DFT results

According to HSE, La substituting for Sr (LaSr) (18-fold site) in In2Ag9Sr3 [C2/m] (1 in 6) has a substitution energy of 0.02 eV.